Calculated properties

scandium indium aluminum nitride (Sc2InAl2N5) [No. 166] by DFT-PBE => mh* (harmonic average over directions) 0.622 m_e
MgScGaO4 [R3m], +3% biaxial strain in the (0001) plane, other dimensions held by DFT-r2SCAN => mh* (harmonic average over directions) 1.478 m_e, energy difference ΔE with respect to the unstrained lattice 23.20 meV per atom, mean in-plane stress (negative in compression) 10.64 GPa
hafnium tin sulfide (HfSnS4) [No. 164], 2 GPa by LDA+SOC => mh* (harmonic average over directions) 0.540 m_e
gallium aluminum nitride (Ga5AlN6) [No. 156] by DFT-PBE => mh* (harmonic average over directions) 0.485 m_e
SnSi7C8 [P3m1] by DFT (LDA) => mh* (harmonic average over directions) 0.625 m_e
Li2H2SbCl [Pm] by vdW-DF => mh* (harmonic average over directions) 0.476 m_e
W3MoS5Se3 [No. 6], 6 GPa by DFT (LDA) => mh* (harmonic average over directions) 0.647 m_e
Na3NbS4 [I-43m] by DFT-r2SCAN => mh* (harmonic average over directions) 0.863 m_e
Mg4SnSiO8 [P3m1] by DFT-r2SCAN => mh* (harmonic average over directions) 3.628 m_e
TiSi2O6 [No. 5], -2.4% strain applied along the [010] axis by DFT-PBEsol (remark: doubtful) => mh* (harmonic average over directions) 3.040 m_e
half-Heusler TiPtGe, biaxial ε∥ = -0.8%, (001) plane by WC => mh* (harmonic average over directions) 0.646 m_e
barium lanthanum indate (BaLaInO4) [No. 107] by DFT-PBEsol (remark: doubtful) => mh* (harmonic average over directions) 1.028 m_e
PZT 50/50 (Pb2ZrTiO6) [No. 99], +1.5% axial strain along [100] at fixed cross-section by DFT-PBEsol (remark: doubtful) => mh* (harmonic average over directions) 0.513 m_e
HfGe4SiN8 [R3m] by GLLB-SC => mh* (harmonic average over directions) 0.965 m_e
hexagonal CdH2O2, +1.5% strain applied along the [11-20] axis by r²SCAN+rVV10 (remark: doubtful) => mh* (harmonic average over directions) 1.140 m_e
calcium scandium vanadium oxide (Ca2ScVO6) [No. 87], biaxial ε∥ = +1%, (001) plane by DFT (LDA) (remark: doubtful) => mh* (harmonic average over directions) 0.742 m_e
weberite-type Y3TaO7 [No. 20], +2% strain applied along the [010] axis by DFT-r2SCAN => mh* (harmonic average over directions) 1.849 m_e
titanium orthosilicate (TiSiO4) [No. 3], strained +4.5% in shear between [100] and [001] by DFT-PBEsol (remark: doubtful) => mh* (harmonic average over directions) 2.553 m_e
CdZnSi2O6 [No. 146], biaxial ε∥ = +3%, (0001) plane by PBE+D3(BJ) (remark: doubtful) => mh* (harmonic average over directions) 2.911 m_e
BAl7N8 [No. 8] by DFT-PBEsol => mh* (harmonic average over directions) 0.818 m_e
cubic calcium fluoride, +1% (111) biaxial strain, out-of-plane dimension fixed by AM05 => mh* (harmonic average over directions) 1.971 m_e, energy difference ΔE with respect to the unstrained lattice 0.869 meV per atom, mean in-plane stress (negative in compression) 1.747 GPa
CaH4ZnO4, two-dimensional crystal by GLLB-SC (remark: doubtful) => mh* (harmonic average over directions) 1.543 m_e
rubidium bismuth oxide (RbBiO2) [No. 166] by DFT-PBEsol => mh* (harmonic average over directions) 1.888 m_e
magnesium zinc oxide (Mg4Zn3O7) [No. 12], C2/m-ordered, unlike-pair fraction 52% by DFT-PBEsol (remark: doubtful) => mh* (harmonic average over directions) 1.282 m_e